DFT results

1. (001) ScZr2P surface [Cmcm], film thickness 12.5 Å: HSE06 E_vac − E_F 3.27 eV
2. ordered SnS0.5Se1.5 [Cm], free-standing 2D crystal, number of layers: 2: HISS calculated E_g 1.69 eV
3. Ti3Nb2Ru6Al [Pmm2], neutral Al-on-Nb antisite (site 2 of 2), 24-atom cell: LDA mean density of states in a window of roughly ±0.4 eV centred on E_F 0.302 states/eV per atom
4. VMo4Si3 [I4/mcm], (101) surface, 4.3 Å film: HSE06 calculated E_g 0.00 eV
5. Ni6ZnAl8 [R-3], copper substituting for aluminum (11-fold site), substituted fraction x = 1/16: HSE06 substitution energy E_sub 1.69 eV
6. Ti2AgAl3 [Amm2], neutral vacancy on the silver sublattice, 36-atom simulation cell, with respect to the elemental phases: SCAN+rVV10 (remark: doubtful: it includes the strain energy of another functional's geometry) ΔE_f 2.04 eV
7. Sn3Si5C6Ge2 [P1], N substituting for C (site 4 of 6), 1 in 12: PBEsol unit cell dimension a 3.315 Å, b-axis lattice constant 6.162 Å, c 11.87 Å, average distance from the dopant site to its 4 nearest neighbors 2.101 Å, ΔV/V (per-atom volumes) 0.070 %
8. La2Pt3Zn2 [P21/m], gold substituting for zinc, substituted fraction x = 1/8: r2SCAN substitution energy E_sub 0.16 eV
9. B20 RuGe [P213], tin substituting for ruthenium, substituted fraction x = 1/16: PBEsol0 (remark: doubtful) total spin moment m_s of the cell 0.250 Bohr magnetons, maximum spin magnetic moment on a single atom 0.151 Bohr magnetons
10. VW3Ir4 [Imm2]: r2SCAN (remark: doubtful: the cell and its end members may not have kept one structure) excess enthalpy over a mechanical mixture of Cmmm VIr and Cmmm WIr 16.98 meV/atom
11. ZrTiN [Pmmn], C substituting for N, 1 in 8: r2SCAN substitution energy E_sub 1.72 eV
12. SrPb2O2Cl2 [C2/m], neutral Li interstitial, 28-atom cell: r2SCAN+rVV10 maximum host-atom displacement Δr_max 0.440 Å
13. CsHg2GaSe4 [I222], (010) surface, 12.4 Å film: MS0 calculated smallest direct gap 2.106 eV
14. Rh3BSn [P4/mbm]: PBEsol elastic stiffness c33 359.6 GPa, elastic stiffness c44 63.93 GPa, VRH Poisson's ratio 0.348, isotropic aggregate V_P 5.546 km s⁻¹, polycrystalline shear wave velocity 2.676 km s⁻¹, Debye temperature Θ_D from the average sound velocity 374.2 K
15. ScGa2F9 [P-3m1]: PBEsol (remark: doubtful: the cell and its end members may not have kept one structure) excess enthalpy over a mechanical mixture of Pm-3m ScF3 and Pm-3m GaF3 -9.713 meV/atom
16. InGaAl4SbAs5 [Cm]: r2SCAN+D3(BJ) (remark: doubtful: it includes the strain energy of another functional's geometry) excess enthalpy over a mechanical mixture of Cm InGaAl4Sb6 and Cm InGaAl4As6 29.39 meV/atom